Ag2HgGeS4 (I-42m, No. 121), point defect Va_{Hg} by HSE (remark: further charges may be stable) → (+2/0) thermodynamic transition level above the valence band edge 0.24 eV, (+2/0) thermodynamic transition level below the conduction band edge 0.98 eV, (0/-2) thermodynamic transition level above the valence band edge 0.51 eV, (0/-2) thermodynamic transition level below the conduction band edge 0.71 eV
α-quartz SiO2 (P3221, No. 154), (F_{i}–As_{Si}) defect complex by HSE → (+1/0) thermodynamic transition level above the valence band edge 0.21 eV, (+1/0) thermodynamic transition level below the conduction band edge 7.57 eV
tetragonal LaOF, point defect Va_{La} by HSE → (+1/0) thermodynamic transition level above the valence band edge 1.39 eV, (+1/0) thermodynamic transition level below the conduction band edge 4.98 eV
tetragonal SrHfO3 (I4/mcm), Ce on Sr's site by HSE (remark: further charges may be stable; The perfect crystal gains by a distortion that a defect or a carrier set off in another calculation, so it is probably unstable at 0 K, and these numbers are for the undistorted form) → (+2/+1) thermodynamic transition level above the valence band edge 1.70 eV, (+2/+1) thermodynamic transition level below the conduction band edge 4.02 eV